Simulation summary

At the r2SCAN+U level, CoGa2GeO6 (C2/c) shows an average on-site plus induced spin moment μ_s per Co of 3 μB.